Calculated properties

crystal & case & method & remark & result \\
\hline
the reaction Al(EtCp)(CH3)2* → Al(EtCp)(CH3)* + CH3* on Al/Ir-terminated IrAl(110) & - & rev-vdW-DF2 & this method missed its lab check; an adsorbate's ring lies on the surface, and has nearly left its metal & activation energy (Ea) relative to the adsorbed reactant state 0.31 eV \\
dissociation of adsorbed (CH₃)₃CNH₂ into adsorbed CH₃C(CH₂)(CH₃)NH₂ and H on Rh(111) at an EtCp precoverage of 1.9 nm⁻² & slab cell with a surface area of 1.57 nm² & RPBE//rev-vdW-DF2 & - & activation energy (Ea) relative to the adsorbed reactant state 1.55 eV \\
HCOOH* dissociation into HCO* and OH* on Ir(111) with 7.8 preadsorbed CO per nm² & slab cell with a surface area of 1.03 nm² & r2SCAN+rVV10//rev-vdW-DF2 & the same calculation in rev-vdW-DF2 missed its lab check on clean surfaces' barriers; the layer rearranges into a higher form than its reference, and a lower one may exist & activation energy (Ea) relative to the adsorbed reactant state 0.58 eV; Ea of the reverse step, with the products adsorbed apart as the reference 0.21 eV; change in apparent activation energy relative to the clean surface, both measured from the gas phase 0.43 eV \\
CH₃C(CH₂)NH₂* → CH₃C(CH)NH₂* + H* on Pt(111) & - & RPBE//rev-vdW-DF2 & - & activation energy (Ea) relative to the adsorbed reactant state 1.03 eV; transition-state energy relative to the gas-phase reactant 0.34 eV \\
CH₂CNH* dissociation to CH₂CN* and H* on NiSi(010) with mixed Ni/Si termination (indexed with b < a < c) & - & optB88-vdW//rev-vdW-DF2 & the same calculation in rev-vdW-DF2 missed its lab check & activation energy (Ea) relative to the adsorbed reactant state 1.39 eV; transition-state energy relative to the gas-phase reactant -1.42 eV \\
H₂* → 2 H* on EtCp/Mo(110) at 2.3 EtCp nm⁻² & slab cell with a surface area of 1.75 nm² & RPBE//rev-vdW-DF2 & an adsorbed state may be short-lived; it may split as it lands; the saddle has no imaginary mode on a rigid slab; the saddle is mainly another motion than the bond's breaking; the reactant is unbound in this method, so this means little & activation energy (Ea) relative to the adsorbed reactant state 0.01 eV \\
Si₂H₆* scission to SiH₃SiH₂* + H* on Si-terminated PtSi (011) (axis convention b < a < c) precovered by 6.3 Cl nm⁻² & slab cell with a surface area of 1.58 nm² & r2SCAN+rVV10//rev-vdW-DF2 & the same calculation in rev-vdW-DF2 missed its lab check on clean surfaces' barriers & activation energy (Ea) relative to the adsorbed reactant state 0.52 eV; transition-state energy relative to the gas-phase reactant 0.24 eV \\
the reaction Si3H8* → SiH3SiH2SiH2* + H* on Si-terminated C54-TiSi2(111) precovered with 4.4 CH3CH(CH3)O per nm² & 1.36 nm² cell & optB88-vdW//rev-vdW-DF2 & the same calculation in rev-vdW-DF2 missed its lab check on clean surfaces' barriers; the surface itself rearranges; the layer rearranges into a lower form than its reference; an adsorbed state may be short-lived; it may split as it lands; the layer has a lower arrangement that the search missed; the saddle has no imaginary mode on a rigid slab; counts from the reactant's rearranged layer; the top may be too high, as its layer is in a higher form than the reactant's; the search may have missed a lower arrangement of the layer; the barrier may be too low, as DFT didn't follow the whole path & activation energy (Ea) relative to the adsorbed reactant state 2.27 eV \\
formation of SiH(CH₃)₂* and CH₃* from SiH(CH₃)₃* on the (0001) facet of Ru already carrying 5.9 CH₃* per nm² & slab cell with a surface area of 1.02 nm² & RPBE//rev-vdW-DF2 & an adsorbed state may be short-lived; only an estimate, as no saddle converged; the reactant is unbound in this method, so this means little & activation energy (Ea) relative to the adsorbed reactant state 1.36 eV \\
splitting of AlH(CH₃)Cl* into AlHCl* and CH₃* on the NiAl(100) surface with aluminum as the outermost layer & - & RPBE//rev-vdW-DF2 & - & activation energy (Ea) relative to the adsorbed reactant state 0.48 eV; transition-state energy relative to the gas-phase reactant -1.38 eV \\
reaction Al(C2H5)(acac)* → Al(C2H5)* + acac* on Al/Cu-terminated η2-CuAl(001) (axes b < c < a) & acac: acetylacetonate & optB88-vdW//rev-vdW-DF2 & the same calculation in rev-vdW-DF2 missed its lab check & activation energy (Ea) relative to the adsorbed reactant state 1.80 eV \\
reaction cyclo[C(CH3)(Si)CHCHCHCH]* → (MeCp)* + Si* on Si-terminated ZrSi2(021) (axes c < a < b) & - & optB88-vdW//rev-vdW-DF2 & the same calculation in rev-vdW-DF2 missed its lab check & activation energy (Ea) relative to the adsorbed reactant state 0.28 eV \\
TaI₂* dissociation into TaI* and I* on Al-terminated Al₃Ta(110) with 9.3 preadsorbed C atoms per nm² & slab cell with a surface area of 1.4 nm² & r2SCAN+rVV10//rev-vdW-DF2 & the same calculation in rev-vdW-DF2 missed its lab check on clean surfaces' barriers; the surface itself rearranges; the layer rearranges into a lower form than its reference; a pose with a barely broken bond is lower; an adsorbed state may be short-lived; the layer has a lower arrangement that the search missed; counts from the reactant's rearranged layer; the top may be too high, as its layer is in a higher form than the reactant's; the search may have missed a lower arrangement of the layer; may include a further rebuilding of the surface & activation energy (Ea) relative to the adsorbed reactant state 0.64 eV \\
AlHI* → AlI* + H* on Al/Cu-terminated θ-CuAl₂(101) & - & rev-vdW-DF2 & this method missed its lab check; the saddle has no imaginary mode on a rigid slab & activation energy (Ea) relative to the adsorbed reactant state 0.26 eV \\
cyclo[CH(SiH₂)CHCHCHCH](a) → Cp(a) + SiH₂(a) step on a Mo₅Si₃(110) slab with Si termination & - & optB88-vdW//rev-vdW-DF2 & the same calculation in rev-vdW-DF2 missed its lab check & activation energy (Ea) relative to the adsorbed reactant state 1.03 eV \\
the reaction Si3H8* → SiH3SiH2SiH2* + H* on Si-terminated HfSi(210) (axes b < c < a) & - & optB88-vdW//rev-vdW-DF2 & the same calculation in rev-vdW-DF2 missed its lab check; an adsorbate has partly split & activation energy (Ea) relative to the adsorbed reactant state 0.25 eV \\